Simulation summary

## monoclinic In2CuGa3O6 in C2/m
DFT (PBEsol) results
longitudinal acoustic velocity (polycrystalline average): 5.780 km s⁻¹
vt (polycrystal): 3.033 km s⁻¹
Debye temperature ΘD from the average sound velocity: 439.4 K

## tetragonal Ga4As2PSb in I-4
DFT (r2SCAN) results
cell volume per atom: 23.5 Å³/atom

## Nb4S5Se3 in Cm, on the lattice of Mo4S5Se3
DFT (LDA) results
D(E) averaged from about 0.4 eV below to about 0.4 eV above EF: 0.715 states/eV per atom

## orthorhombic AlMo5 in Cmmm
hybrid DFT (HSE06) results
Debye temperature ΘD from the average sound velocity: 461.1 K

## tetragonal SnSi3 in P-4m2, -1.5% uniaxial strain along [100]
revM11 results
calculated energy gap: 4.24 eV

## BaNi2As2 in C2/m
optB86b-vdW results
D(E) averaged from about 0.2 eV below to about 0.2 eV above EF: 0.669 states/eV per atom

## Zr2InZn6 in P6/mmm
AM05 results
D(E) averaged from about 0.2 eV below to about 0.2 eV above EF: 0.496 states/eV per atom

## hexagonal In2O3 in P6_3/mmc
MACE-MPA-0 (machine-learned potential) results
lowest zone-center optical phonon frequency (negative if imaginary): 65.81 1/cm